Computed values

short-circuited metal-insulator-metal stack (metal: Mo(110), insulator: wurtzite Al0.67Sc0.33N(0001)), 8 cation planes thick, ordered alloy with zigzag chains of the rarer cation, bcc Mo strained to fit the film, abrupt single-domain model, polarized from bottom to top, with one N vacancy in the outermost layer at the top interface, one per 83 Å², neutral cell, planes counted from the interface that the polarization points away from by r2SCAN+rVV10 (remark: not checked against measurements) → defect-induced band shift relative to the Fermi level in cation plane 1 -0.01 eV, defect-induced band shift relative to the Fermi level in cation plane 2 -0.04 eV, defect-induced band shift relative to the Fermi level in cation plane 3 -0.08 eV, defect-induced band shift relative to the Fermi level in cation plane 4 -0.13 eV, defect-induced band shift relative to the Fermi level in cation plane 5 -0.19 eV, defect-induced band shift relative to the Fermi level in cation plane 6 -0.21 eV
amorphous Al2O3 with 7.2 OH per nm², W atom (in F5W; bonded to 5 F, and to O of the surface) of the adsorbed product of the step O-H* + WF6 → O-WF5* + HF, coverage 0.90 per nm² by r2SCAN on r2SCAN+rVV10 geometries (remark: one small patch, and a learned potential made the glass; the surface is metastable, as it has a lower form; the product may have lower forms; less sure, as electrons probably drifted into a level that the hole pulls down) → Bader charge of W (with the core hole, counting its charge) 3.18 e, adsorbate's gain of Bader electrons with the core hole (which overstates the charge transfer) 0.44
Ir(111)-(2×2)-O (θ = 1/4, fcc sites), C atom (in CO; bonded to O, and to O of the surface) of reacted Cr(CO)6 (split into C4CrO4 (on Ir), CO2 (with O from the slab, with no bond to the surface) and CO (on Ir)), surface coverage 0.98 nm⁻² by r2SCAN+rVV10 (remark: other products may be lower) → bond length C-O 1.17 Å, bond length C-O (to the surface) 1.16 Å, height above the adsorbate-free surface's top heavy atom 2.0 Å
a-GaZnO (Ga:Zn = 1:1), Zn atom (bonded to 4 O; 3.51 Å from the defect) at an O vacancy (charge 0; the missing O was bonded to 2 Ga and 1 Zn; nearest metals Ga at 1.2 Å, Ga at 1.7 Å, Zn at 2.7 Å, Ga at 3.1 Å and Zn at 3.3 Å) by HSE06 on r2SCAN geometries (remark: such values missed their lab check; a learned potential made the glass) → quadrupole coupling C_Q of ⁶⁷Zn 17.9 MHz
reaction Co(acac)3* → Co(CH3C(O)CHC(CH2)O)(acac)2* + H* on Co/Si-terminated CoSi(100) precovered with 1.3 acac per nm², 1.56 nm² cell, acac: acetylacetonate by rev-vdW-DF2 (remark: this method missed its lab check on clean surfaces' barriers; it binds differently on the clean surface) → energy of the transition state less that on the clean surface, both relative to the gas 1.33 eV
amorphous In-Ga oxide (In:Ga = 1:2), O atom (bonded to 4 In; 3.52 Å from the defect) at an O vacancy (charge +2; the missing O was bonded to 1 In and 2 Ga; nearest metals Ga at 2.1 Å, Ga at 2.4 Å, Ga at 2.8 Å, In at 3.2 Å and Ga at 3.4 Å) by LAK on r2SCAN geometries (remark: such values missed their lab check; a learned potential made the glass; includes a lasting rearrangement of the glass) → quadrupole coupling C_Q of ¹⁷O 2.34 MHz
zinc-blende indium monophosphide, O–P complex (O_P–P_In), charge +3, C3v symmetry, local vibrational mode: the highest of 5 found about its light atoms, mainly a stretch of P-O by r2SCAN meta-GGA → share of the mode's kinetic energy (on the defect's O) 0.64, share of the mode's kinetic energy (on the defect's P) 0.36, angle of the motion from a ⟨111⟩ direction (for the defect's O) 0 degrees
gas-phase formation of W(CH3O)2Cl3 and HCl from W(CH3O)Cl4 and CH3OH by protonolysis by transition-state theory with Eckart tunneling on PBE0-D3(BJ)//ωB97X-D3(BJ) (remark: the same calculation in ωB97M-V missed its lab check on rates; overstated, as the saddle lies below the reactants; strong spin-orbit coupling is left out) → log10 of the rate constant in cm³ molecule⁻¹ s⁻¹ (100 °C, high-pressure limit) -12.5, log10 of the rate constant in cm³ molecule⁻¹ s⁻¹ (200 °C, high-pressure limit) -13.0, log10 of the rate constant in cm³ molecule⁻¹ s⁻¹ (300 °C, high-pressure limit) -13.3, log10 of the rate constant in cm³ molecule⁻¹ s⁻¹ (400 °C, high-pressure limit) -13.4